Calculated properties

compound; space group; system; method; remark; result
L10 VPt; -; -1% strain applied along the [001] axis; PBEsol+D3(BJ)-ATM; without LO-TO splitting; highest zone-center phonon 251 cm-1
HfNb3Ru2Zn2; #107; -; GGA-PBEsol; -; formation energy -0.1 eV/atom
CaLaPdAg; #216; -; GGA-PBEsol; -; elastic Debye temperature 206.8 K
MgGe2O5; Cmcm; -; TM; doubtful: the cell isn't fully relaxed; volume 11 Å³/atom
Ba3SrO8; #44; -; GGA-PBEsol; -; formation energy -1.9 eV/atom
K2CrO2; #164; -; HSE; -; "density of states within about 0.2 eV of the Fermi level 0.135 states/eV per atom; spin polarisation near the Fermi level 0.64 %; largest spin moment on one atom 2.719 μB"
BaAs3; #14; -; HSE; -; mean distance from As to its 2 nearest neighbours 2.431 Å
Ga3AlBP5; #44; -; GFN1-xTB (tight binding); without LO-TO splitting; highest zone-center phonon 576 cm-1